Computed values

r2SCAN run on ordered ZnSe₀.₂₅S₀.₇₅ (P4̄3m), Cr interstitial defect, an ordered alloy (remark: a lower state may be missing) finished: N_unpaired (q = +3) = 3, N_unpaired (q = +2) = 4, N_unpaired (q = +1) = 5, N_unpaired (q = 0) = 4, local magnetic moment on the Cr atom in charge state +3, within its PAW sphere = 2.83 Bohr magnetons, local magnetic moment on the Cr atom in charge state +2, within its PAW sphere = 3.37 Bohr magnetons
r2SCAN run on ordered Mg₀.₁₂₅Zn₀.₈₇₅Se (F4̄3m), Si interstitial defect, an ordered alloy (remark: the spin is unsure; a lower state may be missing) finished: N_unpaired (q = +2) = 0.0, N_unpaired (q = 0) = 0.0, N_unpaired (q = -1) = 1, local magnetic moment on the Si atom in charge state -1, within its PAW sphere = 0.17 Bohr magnetons
r2SCAN+rVV10 run on BiSbTe₃ (P2/m), Ti replacing Sb, an ordered alloy finished: N_unpaired (q = +1) = 0.0, N_unpaired (q = 0) = 1, local magnetic moment on the Ti atom in charge state 0, within its PAW sphere = 0.94 Bohr magnetons
r2SCAN run on cubic Sc₂O₃ (Ia3̄), Ru interstitial defect (remark: the spin is unsure; a lower state may be missing) finished: N_unpaired (q = +3) = 1, N_unpaired (q = +2) = 0.0, N_unpaired (q = +1) = 1, N_unpaired (q = 0) = 0.0, local magnetic moment on the Ru atom in charge state +3, within its PAW sphere = 0.81 Bohr magnetons, local magnetic moment on the Ru atom in charge state +1, within its PAW sphere = 0.80 Bohr magnetons
r2SCAN+rVV10 run on sphalerite ZnTe, Bi replacing Te (remark: the spin is unsure) finished: N_unpaired (q = +1) = 2, N_unpaired (q = 0) = 1, N_unpaired (q = -1) = 0.0, local magnetic moment on the Bi atom in charge state +1, within its PAW sphere = 0.59 Bohr magnetons, local magnetic moment on the Bi atom in charge state 0, within its PAW sphere = 0.29 Bohr magnetons
r2SCAN run on ordered Mg₀.₅Zn₀.₅O (Pmc2₁), Ge replacing Zn, an ordered alloy finished: N_unpaired (q = +2) = 0.0, N_unpaired (q = +1) = 1, N_unpaired (q = 0) = 0.0
r2SCAN run on InAlP2 (P-4m2), interstitial Ni (remark: a lower state may be missing) finished: N_unpaired (q = +2) = 2, N_unpaired (q = +1) = 1, N_unpaired (q = 0) = 0.0, local magnetic moment on the Ni atom in charge state +2, within its PAW sphere = 1.06 Bohr magnetons, local magnetic moment on the Ni atom in charge state +1, within its PAW sphere = 0.58 Bohr magnetons
r2SCAN run on corundum-type Ga₂O₃, Au interstitial defect (remark: the spin is unsure; a lower state may be missing; the guest may have taken a host atom's site) finished: N_unpaired (q = +5) = 0.0, N_unpaired (q = +4) = 1, N_unpaired (q = +2) = 1, local magnetic moment on the Au atom in charge state +4, within its PAW sphere = 0.39 Bohr magnetons, local magnetic moment on the Au atom in charge state +2, within its PAW sphere = 0.55 Bohr magnetons